Calculated properties

## single yttrium adatom supported on monolayer SnS<sub>2</sub> in the 1T phase
r2SCAN+rVV10 results
remark: may depend on the cell and k-mesh
d<sub>TS</sub>(ad–S), shortest, lowest-barrier hop: 2.49 Å
height above the topmost atom of the clean surface at the saddle point of the lowest-barrier hop: 0.97 Å
Bader charge at the saddle point for the most favorable hop: 1.87 e
magnitude of the adatom's Hirshfeld magnetic moment (spin only) at the easiest hop's transition state: 0.01 μ_B

## isolated Ru adatom on monolayer WS<sub>2</sub> under 1.5% biaxial tensile strain
r2SCAN+rVV10 results
d<sub>TS</sub>(ad–S), shortest, lowest-barrier hop: 2.32 Å
height above the topmost atom of the clean surface at the saddle point of the lowest-barrier hop: 1.61 Å
Bader charge at the saddle point for the most favorable hop: 0.35 e
magnitude of the adatom's Hirshfeld magnetic moment (spin only) at the easiest hop's transition state: 1.64 μ_B

## single rhenium adatom supported on monolayer ZrS<sub>2</sub> in the 1T phase
r2SCAN+rVV10 results
nearest S neighbor distance at the minimum-energy binding site: 2.27 Å
height h at the preferred adsorption site, above the top atom of the clean surface: 0.56 Å
Bader charge q in the most favorable site: 0.43 e
size of the adatom's Hirshfeld spin moment at its lowest-energy binding site: 0.77 μ_B

## single platinum adatom supported on monolayer HfS<sub>2</sub> in the 1T phase
r2SCAN+rVV10 results
nearest S neighbor distance at the minimum-energy binding site: 2.33 Å
height h at the preferred adsorption site, above the top atom of the clean surface: 0.55 Å
Bader charge q in the most favorable site: -0.20 e
size of the adatom's Hirshfeld spin moment at its lowest-energy binding site: 0.00 μ_B